| Crystal | System | Method | Remark | d(N_ads–N_surf), shortest [Å] | Shortest hydrogen bond donated by surface N-H groups, H···O distance [Å] | Largest Δr(N–O) upon adsorption [Å] |
|---|---|---|---|---|---|---|
| NO at the θ-TaN(0001) surface, fully NH-terminated on the next N sites | undissociated, 1.12 molecules/nm² | r2SCAN+rVV10 | an idealized termination; a bond of the surface opens | 1.33 | 1.65 | 0.107 |